Computed values

Formula  Method  Shear modulus [GPa]  Young's modulus [GPa]
tetragonal scheelite BiVO4  DFT-r2SCAN  46  125